First-principles data

| compound | symmetry | system | theory | remark | result |
|---|---|---|---|---|---|
| monoclinic O₂Zr | P2₁/c, #14 | point defect Bi_{Zr}, charge 0, spin 1/2, about C1 symmetry, nucleus: O with 2 Zr at 2.07 to 2.09 Å and 1 Bi at 2.20 Å, 2.2 Å from the atom with the most spin | PBEsol on HSE06 geometries | this charge is never the stable one | ¹⁷O isotropic hyperfine coupling constant -9.77 MHz; axial component of the ¹⁷O hyperfine tensor, (A∥ − A_iso)/2 -11.9 MHz; ¹⁷O nuclear quadrupole coupling e²Qq/h -2.19 MHz; atomic spin population (Voronoi partitioning) 0.076 electrons |
| wurtzite GaN | P6₃mc, #186 | Mn_{Ga}–Ca_{Ga} complex, charge -1, spin 2, about Cs symmetry, nucleus: Ga with 4 N at 1.94 to 1.95 Å, 3.14 Å from the atom with the most spin, mean of 2 alike | r2SCAN on HSE06 geometries | the isotropic part lacks core polarization; in a test radical the isotropic part was over 25% off the all-electron value | ⁶⁹Ga isotropic hyperfine coupling 16.3 MHz; anisotropic part (A∥ − a_iso)/2 of the ⁶⁹Ga hyperfine interaction 0.87 MHz |